First-principles data

We ran rev-vdW-DF2 on ZrSSe [C2/m] and found that its cell volume per atom is 24 A^3/atom.